DFT results

Calculations on Ti6V3WSi6 (P312) with optB88-vdW yield a mixing enthalpy with respect to P63/mcm Ti3V2Si3 and P63/mcm Ti3W2Si3 of -8.028 meV per atom.